crystal, symmetry, system, theory, remark, result
a-InGaZnO (In:Ga:Zn = 1:1:4), -, "O atom (bonded to 4 Zn; 3.03 Å from the defect) at interstitial H (charge -1; as H on metal; nearest metals Zn at 1.7 Å, Zn at 1.7 Å, In at 2.8 Å, Ga at 3.0 Å and Zn at 3.4 Å)", r²SCAN, such values missed their lab check; a learned potential made the glass; usually not the lowest form at this charge, ¹⁷O C_Q 3.68 MHz; electric-field-gradient (EFG) asymmetry η 0.79
a-InGaZnO4 model prepared by cooling at 3 K/ps, -, "H atom (neighbours Zn at 1.77 Å (which has 4 O), Ga at 2.09 Å (4 O); nearest O at 2.22 and 2.26 Å) with the most spin in its sphere at interstitial H (charge 0; as H on metal; nearest metals Zn at 1.8 Å, Ga at 2.1 Å, Ga at 2.4 Å, Ga at 2.6 Å and Ga at 3.3 Å)", LAK on r2SCAN geometries, a learned potential made the glass; the structure isn't a minimum in HSE06; this form is never the stable one in HSE06, s-projected atomic spin population (PAW sphere) 0.250 electrons
a-InGaZnO (In:Ga:Zn = 3:1:2), -, "Zn atom (bonded to 4 O; 3.23 Å from the defect) at an O vacancy holding one H (charge -1; as H on metal; the missing O was bonded to 3 In and 1 Zn; nearest metals Zn at 1.7 Å, In at 2.1 Å, In at 2.4 Å, In at 2.5 Å and In at 3.5 Å)", r²SCAN, "not checked against measurements; a learned potential made the glass; it may ionize in a larger cell; metals trap two of the electrons, and in HSE06 such forms are almost never as stable as charge +1; without the cell's charged background, about 0.2 eV higher per unit of positive charge; with the core hole its sign may differ", "initial-state ΔBE(Zn 1s) vs. the Zn mean in the defect-free film -0.01 eV; Zn 1s binding energy shift without final-state effects, relative to the same atom in the absence of the defect -0.01 eV"
"adsorption system of CH2 on hydroxylated HfO2(-111) (monoclinic phase), 2.3 terminal and 2.3 bridging OH nm^-2", -, associative (non-dissociative) adsorption at 0.76 nm⁻², r2SCAN+rVV10, "at best metastable, as a reacted form is lower in r2SCAN+rVV10; a bond of the surface opens", "q_ads (Bader, net) -0.02 e; adsorbate-induced shift of the vacuum level 0.01 eV; absolute Hirshfeld spin moment of the adsorbate 0.00 μB"
amorphous HfO2 between Pt(111) electrodes, -, O atom (bonded to 3 Hf at 2.04 to 2.16 Å; 4.8 Å into the amorphous HfO2 from the electrode's outer plane) in a stack, LAK ΔSCF on r2SCAN geometries, "atoms' shifts narrowly missed their lab check; one small model of the interface; the stack has a lower, rebuilt form; the shift's zero is unsure by a few tenths of an eV", "O 1s core-electron binding energy shift (ΔCEBE), zeroed at the mean for amorphous HfO2 lying 3 to 5.5 Å from the metal 0.30 eV"
tetragonal MoSi2(110) surface (Mo/Si-terminated) containing one Ge-on-Si point defect at a depth of 2.3 Å, -, -, RPBE on rescaled rev-vdW-DF2 geometries, the same calculation in rev-vdW-DF2 missed its lab check on pure metals, "ΔE_sub (Ge from Ge(s), Si to Si(s)) 0.77 eV; impurity segregation energy, E(this site) − E(same site type 4.5 Å deep) 0.06 eV"
gas-phase ion-pair formation e⁻ + FeCp(OH) → Fe(OH)⁺ + Cp⁻ + e⁻, -, -, ωB97M-V//ωB97X-D3(BJ), not checked against measurements, "Eth (thermochemical, 0 K) 9.39 eV"
aqueous cleavage of the Si-Si bond of Si(OSiH3)2(SiH3)-SiH3 (a cluster model of silicon under its native oxide) by F⁻, -, "plus 3 explicit H2O, etchant conc. 1 M, proceeding associatively", ωB97M-V/C-PCM//B3LYP-D4, "this method missed its lab check; the change with temperature is unreliable; rough, as its top isn't a saddle", "log₁₀(k_TST/s⁻¹) per bond (80 °C, [etchant] = 1 M) 1.4"
polar orthorhombic (Pca21) HfO2 with Ga on 12.5% of the cation sites and Ta on 12.5% of the cation sites, -, "stress-free, one quasi-random Hf24Ga4Ta4O64 cell", GGA-PBEsol, not checked against measurements, average high-frequency dielectric constant ε∞ 5.23
lanthanum-doped wurtzite Al0.83Sc0.17N (4.17% of cation sites), -, "σ = 0, Al38Sc8La2N48 SQS (one configuration), homogeneous P reversal, wurtzite → h-BN-like → inverted wurtzite", LDA, not checked against measurements, ferroelectric switching barrier 158.5 meV per formula unit; end-point energy difference of the switching path (final minus initial) at fixed dopant arrangement 0.7 meV per formula unit; half of the polarisation reversal 2P_s along the c-axis 121.5 μC cm⁻²
"Hf(MeCp)2Me(OMe) adsorbed on Si0.5Ge0.5(100)-(2×1), with one H on each dimer atom", -, associative (non-dissociative) adsorption at 0.41 nm⁻², rev-vdW-DF2//r2SCAN+rVV10, not checked against measurements; one random arrangement of the alloy, "E_slab+ads − E_slab − E_ads,free -0.59 eV"
a Ge dangling bond (backed by two Si and one Ge) near the interface of SiO2 on relaxed Si0.25Ge0.75(001), -, "1.4 Å into the Si0.25Ge0.75 from interface 1, total charge 0, reaction: Ge• + H2O → Ge-OH + H", r2SCAN + transition-state theory with a kT/h prefactor, "one path at one site in one model; the released atom ends up bonded, not free; not checked against measurements", "log₁₀ of the forward reaction rate (s⁻¹) including zero-point energy at 125 °C -2.8; log₁₀ of the forward reaction rate (s⁻¹) including zero-point energy at 400 °C 3.9; log10(k_reverse [s⁻¹]) at 125 °C, incl. ZPE 2.0; log10(k_reverse [s⁻¹]) at 400 °C, incl. ZPE 6.7"
tetragonal ReGa3, "P42/mnm, tetragonal", relaxed using the r2SCAN functional, HSE, -, Sharvin conductance per unit area through the (001) plane 0.244 ×10¹⁵ S/m²; Sharvin conductance per unit area through the (100) plane 0.227 ×10¹⁵ S/m²; Sharvin conductance per unit area through the (110) plane 0.208 ×10¹⁵ S/m²; Sharvin conductance per unit area through the (101) plane 0.234 ×10¹⁵ S/m²; Sharvin conductance per unit area through the (111) plane 0.229 ×10¹⁵ S/m²
C segregant at the coincidence interface between Ir(111) and β-Si3N4(0001), -, "one solute per 1.60 nm² of interface, lattice-matched at 25:3 surface cells with a 30° twist, mismatch strain of 3.2% and 3.2% taken up by Si3N4", r²SCAN, "not checked against measurements; an idealized interface, with no sites tried inside the Si3N4; includes a transfer of charge that parted faces wouldn't have", "free-surface segregation energy (interstitial, bulk Ir reference, solute on the Si3N4 fracture face, negative = binding) -1.35 eV"
wurtzite GaN, P63mc, "Ga on N's site, charge -2, atom: N with 4 Ga at 1.90 to 1.99 Å, 3.3 Å from the defect", PBEsol ΔSCF on r2SCAN geometries, such values missed their lab check, N 1s core-level shift relative to the perfect crystal -1.03 eV
"substrate-free ZrO2 film 6 cation layers thick, cut parallel to the (100) plane of the antipolar Pbca crystal", -, "surface cell repeated 1 by 2, nothing adsorbed, indexed using cell edges of 10.1, 5.3 and 5.1 Å", r2SCAN+rVV10, not checked against measurements, diagonal component of the surface stress tensor along the 5.08 Å cell edge (tension positive) -2.37 N/m; surface stress τ transverse to the 5.08 Å unit-cell edge (τ > 0 tensile) 0.65 N/m; absolute value of the shear surface stress τxy with x parallel to the 5.08 Å lattice vector 0.00 N/m
"SiO2(101) (α-cristobalite, 4.9 single silanols/nm²)", -, "band of the O-H stretch of weakly hydrogen-bonded OH bonded to Si (one mode per cell) at the reacting site after the step O-H* + SiMe2(NMe2)2 → O-SiMe(NMe2)2* + CH4, lateral cell size 1.6 nm²", GGA-PBEsol, not checked against measurements; the product may have lower forms, out-of-plane IR intensity per cell 6.8 km/mol
NiAl, Pm-3m, "Ru on Al's site at the antiphase boundary on (110), with a shift of 1/2[1-11], after sliding sideways from the ideal structure", RPBE on r2SCAN geometries, not checked against measurements; the reference site may not be converged, "E_seg at the site nearest the fault plane, negative for binding -0.371 eV"
"AlN, layered hexagonal, buckling suppressed by constraint, Er dopant on 8.33% of cation sites", -, "fully relaxed, single Al44Er4N48 SQS", r²SCAN, not checked against measurements, ΔE relative to wurtzite 223.6 meV per formula unit
bare Ru(0001) slab, -, "C atom (in C3H7Cl2Si; bonded to 3 H and C) of reacted Si(nPr)Cl3 (split into C3H7Cl2Si (on Ru) and Cl (on Ru)), adsorbate coverage of 0.99 per nm²", r2SCAN on r2SCAN+rVV10 geometries, "other products may be lower; the hole is probably overscreened in this small cell; a charge-transfer final state, so the main line may lie higher", atoms-in-molecules (AIM) charge on C with the core vacancy present and its charge counted -1.11 e; core-hole-induced increase in the adsorbate's Bader electron count (overestimates CT) 0.54
(0001) face of beta-Si3N4 carrying 6.0 NH2 sites and 6.0 NH sites per nm², -, "band of the bend of NH bonded to two Si (mixed with the antisymmetric Si-N stretch of NH bonded to two Si; one mode per cell) at the reacting site after the step N-H* + Hf(NMe2)4 → N-Hf(NMe2)3* + HNMe2, lateral cell size 1.5 nm²", rev-vdW-DF2, such values missed their lab check in r2SCAN+rVV10; the product may have lower forms, vibrational frequency in the harmonic approximation 1128 cm-1
gas-phase silylation Cu(acac)2 + Si2H6 → Cu(SiH3)(acac) + SiH3OC(CH3)(CHC(CH3)(O)), -, acac: acetylacetonate, ωB97X-D3(BJ), -, length of the reacting Cu–O bond in the first reactant 1.92 angstrom; Mayer's bond order for the reacting copper-oxygen bond in the first-listed reactant 1.16; Hirshfeld charge q_Cu in reactant 1 0.65 e; length of the reacting Si–Si bond in the second reactant 2.33 angstrom; Si–Si Mayer BO (reacting bond of reactant 2) 0.95; Hirshfeld charge of the reacting Si atom in the second reactant 0.2 e
the second intermediate in the aqueous cleavage of the Si-C bond of SiF3-CH3 (a cluster model of a low-k organosilicate) by OH⁻, -, "4 further explicit waters, etchant at 1 mol/L, associative path; at this point: adduct", B3LYP-D4/C-PCM, -, silicon–carbon separation along the bond to the leaving group 1.904 angstrom
amorphous indium-zinc oxide (2:1 In:Zn), -, "In atom (neighbours O at 2.13, 2.13, 2.17, 2.21, 2.23 and 2.45 Å; nearest metal In at 3.13 Å; 2.57 Å from the defect) at interstitial H (charge 0; as H on metal; nearest metals Zn at 1.8 Å, Zn at 1.9 Å, Zn at 2.4 Å, In at 2.6 Å and In at 2.9 Å)", r²SCAN, a learned potential made the glass; the structure isn't a minimum in HSE06; this form is never the stable one in HSE06, s-projected atomic spin population (PAW sphere) -0.002 electrons; p-orbital spin population in the atom's PAW sphere -0.001 electrons; d-projected spin population within the atomic PAW sphere 0.001 electrons